We ran LDA on ScInSi2O7 in C2 (remark: doubtful: it includes the strain energy of another functional's geometry) and found that its ΔE$_f$ is -3.1 eV atom⁻¹.